First-principles data

[RPBE//r²SCAN+rVV10] bare TiN(100), reaction ethanedithiol → C2H5S2* + H* (by S-H scission, with the H going to the surface's N; ethanedithiol = 1,2-ethanedithiol), 1.16 nm² cell (remark: not checked against measurements): reaction energy from the separated reactants to the adsorbed products = -0.14 eV
[RPBE//rev-vdW-DF2] the reaction CCH2CH2C* → CCH2CHC* + H* on Ir(211) (remark: not checked against measurements): ΔE_r (each adsorbed species calculated separately) = -0.04 eV